r²SCAN+rVV10 run on SrBi2O4 in R-3m (remark: elastically unstable) finished: ρ = 7.08 g cm⁻³; vs experimental value: SrBi2O4 (C2/m): density = 7.392 g/cm³ (from XRD lattice parameters)
r²SCAN+rVV10 run on La3AlSe2 in Immm finished: elastic constant C11 = 98.8 GPa, elastic constant C12 = 15.3 GPa, elastic constant C13 = 66.8 GPa, elastic constant C22 = 148 GPa, elastic constant C23 = 17.7 GPa, elastic constant C33 = 108 GPa
r2SCAN run on CdInO(AsO4) in C2/c finished: As 4s orbital occupancy per atom = 0.5, As 4s-band center vs. VBM (occupied states) = -8.72 eV, As 4p orbital occupancy per atom = 1.2, As 4p-band center vs. VBM (occupied states) = -4.95 eV, O 2p orbital occupancy per atom = 5.0, O 2p-band center vs. VBM (occupied states) = -2.53 eV
r2SCAN run on Ca2NiPt3Ge4 in P-4m2 finished: enthalpy of formation = -0.76 eV atom⁻¹
r2SCAN run on Tl4Zn3F10 in I4/mmm finished: calculated lowest direct bandgap = 4.16 eV, calculated E_g (with SOC) = 3.96 eV
r2SCAN run on Sr2PtSn in P2_1/m finished: spectral position of the reflectivity minimum = 480 nm, dip reflectivity R_dip = 32 %
r2SCAN run on La2CoGa10 in I4/mmm finished: Ga–Ga nearest-neighbor distance = 2.45 angstrom, nearest-neighbour Co–Ga distance = 2.49 angstrom, nearest-neighbour La–Ga distance = 3.20 angstrom
r²SCAN+rVV10 run on V5Te8 in P-3m1 finished: enthalpy of formation = -0.52 eV atom⁻¹
r2SCAN run on HfRuPtZn in F-43m finished: Im ε_inter at ħω = 0.5 eV = 56, Im ε_inter at ħω = 0.75 eV = 53, Im ε_inter at ħω = 1 eV = 43, Im ε_inter at ħω = 1.25 eV = 39, Im ε_inter at ħω = 1.5 eV = 31, Im ε_inter at ħω = 2 eV = 14
HSE06 run on SC16 GaAs in Pa-3 finished: calculated E_g = 0.00 eV; vs experimental value: GaAs (F-43m): band gap = 1.4 eV (300 K)
r²SCAN+rVV10 run on Fr2NbBr5Cl in I4mm finished: enthalpy of formation = -1.64 eV atom⁻¹
r²SCAN+rVV10 run on YIn3Se6 in P21/m finished: principal component of the electric field gradient at the yttrium site = 2.39 ×10²¹ V/m², asymmetry parameter η of the Y EFG tensor = 0.24
r²SCAN+rVV10 run on C16H16BClFeO3 in P-1 finished: energy above the hull (EAH) = 223 meV atom⁻¹, cohesive energy per atom = 5.02 eV atom⁻¹, ρ = 1.55 g cm⁻³
r2SCAN run on PbZrV2O8 in P-3m1 finished: nearest-neighbour V–O distance = 1.63 angstrom, nearest-neighbour Zr–O distance = 2.08 angstrom, nearest-neighbour Pb–O distance = 2.66 angstrom
r2SCAN run on AgPdPt2O6 in Cmmm finished: bulk elastic modulus = 207 GPa
r2SCAN run on YSc3Ag4 in P4/mmm finished: Y 4d contribution to N(E_F) in states per eV per Y atom = 0.80, Sc 3d contribution to N(E_F) in states per eV per Sc atom = 0.92, Ag 4d contribution to N(E_F) in states per eV per Ag atom = 0.061
r2SCAN run on PtGaO2 in R-3m finished: mean Bader charge on platinum atoms = 0.44 e, mean Bader charge on gallium atoms = 2.00 e, mean Bader charge on oxygen atoms = -1.22 e
r²SCAN+U run on Ba2PrUO6 in I4/m (remark: 4f levels left out) finished: calculated lowest direct bandgap = 2.71 eV, calculated E_g (with SOC) = 2.48 eV
r2SCAN run on Ce2NpHfN6 in P2_1/c finished: Np 5f orbital occupancy per atom = 3.8, Np 5f-band center vs. VBM (occupied states) = -1.22 eV, Hf 5d orbital occupancy per atom = 2.0, Hf 5d-band center vs. VBM (occupied states) = -3.01 eV, N 2p orbital occupancy per atom = 3.8, N 2p-band center vs. VBM (occupied states) = -2.18 eV
r2SCAN run on SrNiSi3 in I4mm finished: V/N = 17.0 A^3/atom
GW (G₀W₀@r²SCAN) run on CuAlSnSe4 in I-4 finished: renormalisation factor Z at the valence-band maximum = 0.71, quasiparticle weight at the conduction band minimum = 0.78
r2SCAN run on Ca4Ag3Sn in Pmm2 finished: mean Bader charge on calcium atoms = 1.35 e, mean Bader charge on silver atoms = -1.30 e, mean Bader charge on tin atoms = -1.51 e
r²SCAN+rVV10 run on YbCd(OH)2Br2 in P3m1 finished: average volume of ytterbium atoms by Bader partitioning = 15.3 Å^3, average volume of cadmium atoms by Bader partitioning = 17.3 Å^3, average volume of oxygen atoms by Bader partitioning = 15.6 Å^3, average volume of hydrogen atoms by Bader partitioning = 2.3 Å^3, average volume of bromine atoms by Bader partitioning = 32.3 Å^3
r2SCAN run on Sc5Mg2Ir2Au in P4/mbm finished: average volume of scandium atoms by Bader partitioning = 13.1 Å^3, average volume of magnesium atoms by Bader partitioning = 15.8 Å^3, average volume of iridium atoms by Bader partitioning = 39.1 Å^3, average volume of gold atoms by Bader partitioning = 35.2 Å^3
r²SCAN+rVV10 run on Rb3Ca2NpS6 in C2/m finished: valence band edge splitting ΔE_v between spin channels = 0.61 eV, conduction band edge splitting ΔE_c between spin channels = 0.91 eV
r²SCAN+rVV10 run on Ca2PCl in C2/c finished: V/N = 24.7 A^3/atom
r2SCAN run on ScMg3Pd3 in R3m finished: principal component of the electric field gradient at the scandium site = 4.02 ×10²¹ V/m², asymmetry parameter η of the Sc EFG tensor = 0.00, modulus of the scandium nuclear quadrupole coupling e²Qq/h = 21.4 MHz, Sc NQR frequency ν_NQR (highest line) = 4.59 MHz, principal component of the electric field gradient at the magnesium site = 1.95 ×10²¹ V/m², asymmetry parameter η of the Mg EFG tensor = 0.16
r²SCAN+U run on Ca2CeVO6 in P2_1/c finished: O 2p orbital occupancy per atom = 5.0, O 2p-band center vs. VBM (occupied states) = -3.05 eV
r2SCAN run on ScIn2F6 in P-1 finished: Sc 3d orbital occupancy per atom = 1.0, centroid of the occupied Sc 3d PDOS (E_F = 0) = -6.04 eV, In 5s orbital occupancy per atom = 1.1, centroid of the occupied In 5s PDOS (E_F = 0) = -4.32 eV, In 5p orbital occupancy per atom = 0.9, centroid of the occupied In 5p PDOS (E_F = 0) = -4.20 eV
r2SCAN run on tetragonal Nd2MoO6 in I4_1/acd finished: electron effective mass m* = 4.00 m_e
r²SCAN+rVV10 run on C4H10CdN6OS2 in P2/c finished: elastic constant C46 = -1.1 GPa
r²SCAN+U run on CaFe2(PO4)2(OH) in Pbam finished: net magnetization = 0.00 μB per atom